VASP (PBEsol with hybrid band edges) gives Al-doped 4H-SiC (10^17.9 cm⁻³) grown at 2200 °C with an anion share of 0.8 (remark: in holes, at the solubility limit) a log10 of the doping limit per cm³ of 17.88.

HSE (33% exact exchange) defect energies in mass action gives ZnTe, doped with 10^17 cm⁻³ P and 10^17.5 cm⁻³ S, grown at 900 °C with anion share 0.2 (remark: in holes, at the solubility limit) a log10 of the doping limit per cm³ of 19.49.